Computed values

Formula  Symmetry  Case  Theory  Remark  Result
lone Cs atom on a substrate-free pristine 1T-ZrS2 single layer  -  -  r2SCAN+rVV10  this method missed its lab check  binding energy (at its deepest site, against the free atom, positive if bound) 3.21 eV; energy relative to bulk Cs (at its deepest site) -2.43 eV
Ir single atom on a free-standing 1H-WSe2 monolayer with a single O-for-Se substitution in the top Se layer  -  -  HSE06+rVV10 on r2SCAN+rVV10 geometries  the same calculation in r2SCAN+rVV10 missed its lab check  binding energy (at its deepest site, against the free atom, positive if bound) 2.95 eV; energy relative to an adatom on the pristine sheet (at its deepest site) -0.44 eV
copper  Fm-3m, No. 225  Zr_Cu + C_i defect complex, separated by 2.42 Å, 3 host atoms adjacent to both, 6 Cu around C, 108-site supercell  r2SCAN  not checked against measurements  binding energy (positive if they attract) 0.469 eV
lone calcium adatom on suspended monolayer 1H-WS2 with one W and three of its coordinating S atoms missing, cut from the upper surface  -  -  rev-vdW-DF2 on r2SCAN+rVV10 geometries  the same calculation in r2SCAN+rVV10 missed its lab check  binding energy (at its deepest site, against the free atom, positive if bound) 3.84 eV; energy relative to the free atom (at the transition state for passing through) -2.65 eV; energy relative to an adatom on the pristine sheet (at its deepest site) -2.97 eV; energy relative to an adatom on the pristine sheet (at the transition state for passing through) -1.79 eV
one indium adatom on unsupported graphene with a 555–777 reconstructed divacancy  -  -  r2SCAN+rVV10  this method missed its lab check  binding energy (at its deepest site, against the free atom, positive if bound) 2.29 eV; energy relative to the free atom (at the transition state for passing through) 4.90 eV; energy relative to bulk In (at its deepest site) 0.36 eV; energy relative to bulk In (at the transition state for passing through) 7.54 eV; energy relative to an adatom on the pristine sheet (at its deepest site) -1.35 eV; energy relative to an adatom on the pristine sheet (at the transition state for passing through) 5.84 eV
one Cu atom on suspended single-layer h-BN with a 21.8° tilt GB made of 5-7 rings, B-B bonded  -  -  RPBE on r2SCAN+rVV10 geometries  the same calculation in r2SCAN+rVV10 missed its lab check  binding energy (at its deepest site, against the free atom, positive if bound) 0.66 eV; energy relative to the free atom (at the transition state for passing through) 2.62 eV; energy relative to an adatom on the pristine sheet (at its deepest site) -0.78 eV; energy relative to an adatom on the pristine sheet (at the transition state for passing through) 2.51 eV
iridium  Fm-3m, No. 225  pair formed by an off-center O_Ir substitutional defect and an interstitial H atom, 108-site supercell, H–O distance 2.38 Å, no shared host neighbors, H coordinated by 3 Ir and O by 3 Ir  PBEsol on rescaled r2SCAN geometries  not checked against measurements; may include binding to the vacancy beside O  binding energy (positive if they attract) 0.918 eV
Sc single atom on defective free-standing 1H-WSe2 monolayer with one missing W atom  -  -  r2SCAN+rVV10  this method missed its lab check  binding energy (at its deepest site, against the free atom, positive if bound) 10.37 eV; energy relative to the free atom (at the transition state for passing through) -5.71 eV; energy relative to bulk Sc (at its deepest site) -6.17 eV; energy relative to bulk Sc (at the transition state for passing through) -1.51 eV; energy relative to an adatom on the pristine sheet (at its deepest site) -8.79 eV; energy relative to an adatom on the pristine sheet (at the transition state for passing through) -4.13 eV
aluminium  Fm-3m, No. 225  Cu_Al + O_i defect complex, 108-atom host supercell, defects separated by 2.17 Å, no host atom adjacent to both, 3 aluminum atoms next to the oxygen  r2SCAN  not checked against measurements  binding energy (positive if they attract) -0.288 eV
one zirconium atom on a suspended hexagonal BN single layer with a four-atom nanopore centred on a missing B site, its three neighbours also missing  -  -  HSE06+rVV10 on r2SCAN+rVV10 geometries  the same calculation in r2SCAN+rVV10 missed its lab check  binding energy (at its deepest site, against the free atom, positive if bound) 3.92 eV; energy relative to an adatom on the pristine sheet (at its deepest site) -2.81 eV
one Sn atom on free-standing pristine monolayer 1T-PtS2  -  -  HSE06+rVV10 on r2SCAN+rVV10 geometries  the same calculation in r2SCAN+rVV10 missed its lab check; may not be converged  binding energy (at its deepest site, against the free atom, positive if bound) 2.30 eV; energy relative to the free atom (at the transition state for passing through) 0.95 eV
single In atom on freestanding 1H-MoSe2 monolayer with one Se vacancy in the top Se layer  -  -  HSE06+rVV10 on r2SCAN+rVV10 geometries  the same calculation in r2SCAN+rVV10 missed its lab check  binding energy (at its deepest site, against the free atom, positive if bound) 2.85 eV; energy relative to the free atom (at the transition state for passing through) 2.23 eV; energy relative to an adatom on the pristine sheet (at its deepest site) -1.53 eV; energy relative to an adatom on the pristine sheet (at the transition state for passing through) 3.55 eV
copper dialuminide  I4/mcm, No. 140  interstitial C paired with interstitial O, theta phase, 96-site supercell, separated by 2.75 Å with 2 neighboring host atoms in common, C and O adjacent to 4 and 4 Al respectively  RPBE on rescaled r2SCAN geometries  not checked against measurements; may not be converged with the k-mesh  binding energy (positive if they attract) 0.018 eV
one Au atom on free-standing monolayer 1H-WS2 with one S vacancy in the upper face  -  -  rev-vdW-DF2 on r2SCAN+rVV10 geometries  the same calculation in r2SCAN+rVV10 missed its lab check  binding energy (at its deepest site, against the free atom, positive if bound) 2.62 eV; energy relative to the free atom (at the transition state for passing through) 3.98 eV; energy relative to an adatom on the pristine sheet (at its deepest site) -1.80 eV; energy relative to an adatom on the pristine sheet (at the transition state for passing through) 4.80 eV
one Sr atom on free-standing graphene with a six-atom hole (one ring) whose 6 rim atoms each carry one H  -  -  HSE06+rVV10 on r2SCAN+rVV10 geometries  the same calculation in r2SCAN+rVV10 missed its lab check  binding energy (at its deepest site, against the free atom, positive if bound) 1.00 eV; energy relative to the free atom (at the transition state for passing through) 0.95 eV; energy relative to an adatom on the pristine sheet (at its deepest site) 0.02 eV; energy relative to an adatom on the pristine sheet (at the transition state for passing through) 1.96 eV
single Au atom on S-deficient freestanding monolayer 1T-TiS2, with a closest pair of S atoms removed from the top and bottom surfaces  -  -  r2SCAN+rVV10  this method missed its lab check; the empty opening is metastable  binding energy (at its deepest site, against the free atom, positive if bound) 3.67 eV; energy relative to the free atom (at the transition state for passing through) -2.25 eV; energy relative to bulk Au (at its deepest site) 0.15 eV; energy relative to bulk Au (at the transition state for passing through) 1.56 eV; energy relative to an adatom on the pristine sheet (at its deepest site) -1.82 eV; energy relative to an adatom on the pristine sheet (at the transition state for passing through) -0.40 eV